DFT results

compound; case; theory; remark; result
the reaction Al(CH3)2* + RuF5* → Al(CH3)2F* + RuF4* on Al-terminated RuAl(100); -; harmonic transition-state theory on RPBE//rev-vdW-DF2; -; log10 of the backward rate constant in s⁻¹ (300 °C, per site at unit coverages) -11.0
reaction NH2* + O* → NH* + OH* on Si-terminated CoSi2(111); -; harmonic transition-state theory on optB88-vdW//rev-vdW-DF2; the same calculation in rev-vdW-DF2 missed its lab check on barriers; log10 of the backward rate constant in s⁻¹ (300 °C, per site at unit coverages) 13.0
decomposition of adsorbed Mo(NH2)(HF)F4 to adsorbed Mo(NH2)F4 and HF over the Mo/N-terminated (001) surface of β-Mo2N; -; harmonic transition-state theory on RPBE//rev-vdW-DF2; "the program warned about an electronic state; no saddle, as the path falls straight to the products; a reactant or product has no intact minimum; further bonds break past the saddle"; log10 of the backward rate constant in s⁻¹ (300 °C, per site at unit coverages) -6.0
surface reaction TiBr4* + AlH3* → AlH3Br* + TiBr3* on the Al-terminated γ-TiAl(110) surface; -; harmonic transition-state theory on r2SCAN+rVV10//rev-vdW-DF2; "the same calculation in rev-vdW-DF2 missed its lab check on barriers; a bond is so stretched that an adsorbate may be little more than its pieces; the energy of spin polarization is rev-vdW-DF2's; a lower path, on which other bonds change too, may exist; the slab's lower magnetic state isn't used"; log10 of the backward rate constant in s⁻¹ (300 °C, per site at unit coverages) 0.2
reaction Ti(CH3)Cl3* + Si* → Ti(CH3)Cl2* + SiCl* on Si-terminated C54-TiSi2(111); -; harmonic transition-state theory on r2SCAN+rVV10//rev-vdW-DF2; "the same calculation in rev-vdW-DF2 missed its lab check on barriers; a pose that displaces a surface atom is lower; the barrier may be too low, as DFT didn't follow the whole path"; log10 of the backward rate constant in s⁻¹ (300 °C, per site at unit coverages) 10.1
AlI3 + CoCl2 → AlClI3 + CoCl reaction with all species adsorbed on Al/Co-terminated CoAl(110); -; harmonic transition-state theory on r2SCAN+rVV10//rev-vdW-DF2; "the same calculation in rev-vdW-DF2 missed its lab check on barriers; the energy of spin polarization is rev-vdW-DF2's; the program warned about an electronic state; close to its periodic image, so may depend on the cell's size; may be too high, as its change with spin is borrowed; only an estimate, as no saddle converged; the slab's lower magnetic state isn't used"; log10 of the backward rate constant in s⁻¹ (300 °C, per site at unit coverages) 12.3
the reaction Al(CH3)* → Al* + CH3* on Al/Ni-terminated NiAl(110) precovered with 12.8 Al per nm²; 0.94 nm² cell; harmonic transition-state theory on RPBE//rev-vdW-DF2; the surface itself rearranges; log10 of the backward rate constant in s⁻¹ (300 °C, per site at unit coverages) 8.4
reaction Al(CH3CH(CH2)CH3)2(CH2CHCH2)* → Al(CH3CH(CH2)CH3)2* + CH2CHCH2* on Al/Rh-terminated RhAl(110); -; harmonic transition-state theory on rev-vdW-DF2; "this method missed its lab check on barriers; the barrier may be far too high, as the path may not begin at the reactant's lowest pose; the path may not begin at the reactant's pose; no saddle was found on the path"; "log10 of the backward rate constant in s⁻¹ (300 °C, per site at unit coverages) 4.6; log10 of the reaction probability per collision from the gas (300 °C) 0.0"